DD-PBE0 on HSE06 geometries run on α-alumina [R-3c], magnesium on the aluminum site neighboring germanium on the aluminum site, charge -1, spin 1/2, about C3 symmetry, nucleus: Al with 6 O at 1.85 to 2.00 Å, 3.53 Å from the atom with the most spin, mean of 3 alike (remark: this charge is never the stable one; the isotropic part lacks core polarization) finished: isotropic ²⁷Al hyperfine coupling a = 2.63 MHz, axial ²⁷Al hyperfine coupling b (A∥ = a + 2b) = 0.69 MHz
PBEsol on HSE06 geometries run on wurtzite AlN [P63mc], S on N's site next to Ti on Al's site, charge +1, spin 1/2, about Cs symmetry, nucleus: Al with 4 N at 1.86 to 1.94 Å, 2.76 Å from the atom with the most spin, mean of 2 alike (remark: the isotropic part lacks core polarization) finished: isotropic ²⁷Al hyperfine coupling a = 18.1 MHz, axial ²⁷Al hyperfine coupling b (A∥ = a + 2b) = -0.51 MHz